tetragonal TlHgF₂ (I4/mmm) by r²SCAN -> mean atomic volume 19.9 A^3/atom